Simulation summary

Compound & System & Method & Remark & Nearest-neighbour distance from the molecule's N to surface Al [Å] & Maximum N-C bond strain in the molecule on adsorption [%] & Total Bader charge of the adsorbed molecule [e] \\
\hline
amorphous Al$_2$O$_3$ film surface with an areal OH density of 7.2/nm² & aniline adsorbed, 1.11 nm² cell & r²SCAN+rVV10 & one patch of a glass that a learned potential made; the slab has a lower form & 2.10 & 3 & 0.04 \\